When a Ga atom (with a share of the trapped electrons; neighbours O at 1.87, 1.94 and 1.95 Å; nearest metal Zn at 2.33 Å; 5.92 Å from the defect) at interstitial H (charge -1; as a hydroxyl; nearest metals Zn at 2.3 Å, Ga at 2.4 Å, Zn at 2.9 Å, Ga at 2.9 Å and Ga at 3.1 Å) in gallium zinc oxide (amorphous, 2 Ga per 1 Zn) is calculated with HSE06 on r2SCAN geometries (remark: such values missed their lab check; a learned potential made the glass; metals trap two of the electrons; includes a lasting rearrangement of the glass), the quadrupole coupling C_Q of ⁷¹Ga is -26.9 MHz and the field-gradient asymmetry η is 0.16. When a Ga atom (bonded to 4 O at 1.83 to 1.91 Å) (the lower in coupling of 2 such) in amorphous In-Ga oxide (In:Ga = 1:2) (defect-free, quenched sample 3) is calculated with LAK on r2SCAN geometries (remark: such values missed their lab check; a learned potential made the glass), the quadrupole coupling C_Q of ⁷¹Ga is 18.0 MHz. We ran r2SCAN on a Ga atom (bonded to 5 O; 2.92 Å from the defect) at interstitial H (charge -1; as a hydroxyl; nearest metals Ga at 2.3 Å, Ga at 2.5 Å, Ga at 2.5 Å, Ga at 2.9 Å and In at 3.3 Å) in a-InGaZnO (In:Ga:Zn = 1:4:1) (remark: such values missed their lab check; a learned potential made the glass; metals trap two of the electrons, and in HSE06 such forms are almost never as stable as charge +1; includes a lasting rearrangement of the glass) and found that its quadrupole coupling C_Q of ⁷¹Ga is -19.9 MHz and its field-gradient asymmetry η is 0.30. When a Ga atom (bonded to 4 O at 1.79 to 1.91 Å) (the lower in coupling of 2 such) in indium gallium oxide (amorphous, 1 In per 5 Ga) (quenched structure 3, no defects) is calculated with LAK on r2SCAN geometries (remark: such values missed their lab check; a learned potential made the glass), the quadrupole coupling C_Q of ⁷¹Ga is -14.3 MHz. We ran LAK on r2SCAN geometries on a Ga atom (bonded to 5 O; to 4 O without the defect; 3.07 Å from the defect) at interstitial H (charge +1; as a hydroxyl; nearest metals Ga at 2.3 Å, Ga at 2.4 Å, Ga at 2.7 Å, Ga at 2.9 Å and Ga at 3.0 Å) in gallium zinc oxide (amorphous, 5 Ga per 1 Zn) (remark: such values missed their lab check; a learned potential made the glass) and found that its quadrupole coupling C_Q of ⁷¹Ga is -25.3 MHz. When a Ga atom (neighbours O at 1.80, 1.82, 1.82 and 1.88 Å; nearest metal Ga at 2.89 Å; 2.51 Å from the defect) at interstitial H (charge +1; as a hydroxyl; nearest metals Ga at 2.5 Å, Ga at 2.5 Å, Ga at 2.8 Å, Ga at 2.9 Å and Ga at 3.2 Å) in amorphous Ga2O3 (a-Ga2O3) is calculated with r2SCAN (remark: such values missed their lab check; a learned potential made the glass; includes a lasting rearrangement of the glass), the quadrupole coupling C_Q of ⁷¹Ga is 20.6 MHz and the field-gradient asymmetry η is 0.56.